Computed values

A neutral sodium monovacancy (V_Na) (site 3 of 3) in rhombohedral FH4Na5 (space group R-3m) (30 atoms/cell) was studied in HSE06 hybrid DFT, where its theoretical widest gap near the Fermi level equals 4.283 eV, its theoretical gap between filled and empty levels equals 0.000 eV, its net spin moment of the cell equals 1 μB and its largest spin moment on one atom equals 0.166 μB.
the monoclinic Ge2IrPt(001) surface (space group P2_1/m) (6.2-Å-thick slab) was studied in DFT (PBEsol), where its density of states within about 0.2 eV of the Fermi level equals 0.401 states/eV per atom.
hexagonal CsSbSn (space group P6_3mc) was studied in DFT (PBEsol), where its volume equals 40 Å³/atom.
Within r2SCAN meta-GGA, Ca2MgSe3 (space group Immm) (remark: doubtful) is found to have a mean electron mass of 0.42 m_e.
Germanium on the silicon site (Ge_Si) (5-fold site) in orthorhombic FeLaSi2 (space group Cmcm) (on 1 of 16 sublattice sites) was studied in r2SCAN meta-GGA, where its density of states within about 0.4 eV of the Fermi level equals 0.554 states/eV per atom.
trigonal Pt4Rh7Ru (space group P-3m1) was studied in DFT (PBEsol), where its density of states within about 0.4 eV of the Fermi level equals 1.419 states/eV per atom, its shear modulus (Hill average) equals 141.6 GPa, its Young's modulus (Hill average) equals 366.5 GPa, its elastic constant C11 equals 509.0 GPa, its elastic constant C12 equals 207.1 GPa and its elastic constant C13 equals 177.3 GPa.
Within r²SCAN+SOC, the trigonal F6Li2Nb(10-10) surface (space group P-31m) (17.1-Å-thick slab) (remark: doubtful: it includes the strain energy of another functional's geometry) is found to have a surface energy of 0.4 J/m2.
Within r2SCAN meta-GGA, a neutral ytterbium monovacancy (V_Yb) in cubic Co2Yb (space group Fd-3m) (24 atoms/cell) (remark: 4f moments left out) is found to have a density of states within about 0.4 eV of the Fermi level of 0.857 states/eV per atom, a spin polarisation near the Fermi level of -70.30 %, a net spin moment of the cell of 23.38 μB and a largest spin moment on one atom of 1.778 μB.
orthorhombic CuSScSe2Sr (space group Cmcm) was studied in DFT (PBEsol), where its theoretical band gap equals 0.6 eV.
Within MACE-MPA-0 (machine-learned potential), the tetragonal AlGa2Zr(100) surface (space group I-4m2) (3.9-Å-thick slab) is found to have a surface energy of 1.4 J/m2.
Within DFT (PBEsol), orthorhombic MgNiTb (space group Cmcm) is found to have a density of states within about 0.2 eV of the Fermi level of 2.840 states/eV per atom, a spin polarisation near the Fermi level of -75.94 % and a largest spin moment on one atom of 5.909 μB.
the monoclinic Gd2Ge2O7(110) surface (space group C2/m) (5.5-Å-thick slab) was studied in DFT (PBEsol), where its net moment equals 1.3 μB/atom.
Within vdW-DF2, cubic GaOSc3 (space group Pm-3m) is found to have a density of states within about 0.4 eV of the Fermi level of 0.667 states/eV per atom.
Within r2SCAN meta-GGA, a neutral nitrogen monovacancy (V_N) (site 1 of 2) in monoclinic C2Hf8N3 (space group C2/m) (26-atom supercell, elemental reference states) (remark: doubtful) is found to have a defect formation energy of 3.5 eV.
Within DFT (PBEsol), tetragonal GeSc2Se (space group P4/mmm) is found to have a volume of 20 Å³/atom.
Within DFT (PBEsol), a (100)-oriented film of BaNi2Si (~10 Å thick) is found to have a lattice constant a of 5.948 Å, a lattice constant b of 6.451 Å, a mean distance to the nearest neighbour of 2.470 Å and a height between the outermost atoms of 8.949 Å.
Within DFT (PBEsol), a neutral zinc antisite on the gallium site (Zn_Ga) (10-fold site) in triclinic Ga3Zn7 (space group P-1) (30 atoms/cell) is found to have a density of states within about 0.4 eV of the Fermi level of 0.269 states/eV per atom.
hexagonal CmCl3 (space group P6_3/m) was studied in r²SCAN+SOC, where its largest spin moment on one atom equals 6.553 μB and its largest orbital moment on one atom, in size equals 0.194 μB.
A neutral niobium monovacancy (V_Nb) (site 2 of 3) in monoclinic NbO4Ti (space group Cm) (36 atoms/cell) was studied in HSE06 hybrid DFT (remark: doubtful: the run may have ended in a false, metastable or unconverged electronic or spin state), where its density of states within about 0.4 eV of the Fermi level equals 0.249 states/eV per atom.
tetragonal Ca2Pd3 (space group P4/mbm) was studied in MS-PBEl (remark: doubtful), where its density of states within about 0.2 eV of the Fermi level equals 0.330 states/eV per atom.
the tetragonal Nb4RhTi4(100) surface (space group I4/mmm) (9.6-Å-thick slab) was studied in PET-MAD-S 1.6 (machine-learned potential), where its surface energy equals 2.3 J/m2.
Within r2SCAN meta-GGA, rhombohedral CuGdO3 (space group R-3c) is found to have a largest spin moment on one atom of 6.928 μB.
Within r2SCAN meta-GGA, zinc on the indium site (Zn_In) in orthorhombic Ba5InPt2 (space group Fmmm) (on 1 of 4 sublattice sites) is found to have a substitution energy of 1.1 eV.
hexagonal CNTaW (space group P-6m2) was studied in r2SCAN meta-GGA, where its density of states within about 0.4 eV of the Fermi level equals 0.169 states/eV per atom.